Simulation summary

## Ta4Mo2C3 (P3m1)
r2SCAN meta-GGA results
formation energy: -0.54 eV per atom

## Li5AgS4 (C2/m)
TM results
remark: doubtful: it includes the strain energy of another functional's geometry
formation energy: -0.93 eV per atom

## V3PdCu (I4mm)
MS1 results
remark: doubtful: it includes the strain energy of another functional's geometry
formation energy: -0.15 eV per atom

## In3AlP3As (Amm2)
DFT (PBEsol) results
formation energy: -0.26 eV per atom

## PbSi2 (P3m1)
DFT-LDA results
remark: doubtful: it includes the strain energy of another functional's geometry
formation energy: 0.31 eV per atom

## ScBiS3 (P-1)
TM results
remark: doubtful: it includes the strain energy of another functional's geometry
formation energy: -1.20 eV per atom

## MnCo4Al2Cd (Pmmm)
AM05 results
remark: doubtful: it includes the strain energy of another functional's geometry
formation energy: -0.15 eV per atom

## NaC (Fm-3m)
r2SCAN meta-GGA results
formation energy: 2.54 eV per atom
observed: Na2C2 (I41/acd): formation enthalpy = 17.16 kJ/mol (298 K)

## NaInBiH (P63mc)
AM05 results
remark: doubtful: it includes the strain energy of another functional's geometry
formation energy: -0.11 eV per atom

## ordered Al0.25In0.75Se (Cm), P1 order with 0% unlike pairs
r2SCAN-L results
remark: doubtful: it includes the strain energy of another functional's geometry
formation energy: -0.67 eV per atom

## K2CaTa2O7 (I4/mmm)
SevenNet-0 (machine-learned potential) results
formation energy: -2.76 eV per atom

## ordered Ta0.5Nb2.5Ir (P-4m2)
DFT-LDA results
remark: doubtful: it includes the strain energy of another functional's geometry
formation energy: -0.42 eV per atom